Calculations on Li2OsSi [R-3m] with DFT-r2SCAN yield a formation energy of -0.3 eV per atom.

With r²SCAN+rVV10, we obtain for KSrTa2O6 [P4/mmm] a formation energy of -3.1 eV per atom.

Calculations on Li2PtSi3 [P63/mmc] with DFT-r2SCAN yield a formation energy of -0.5 eV per atom.

Calculations on YZnON [P3m1] with DFT-r2SCAN yield a formation energy of -1.9 eV per atom.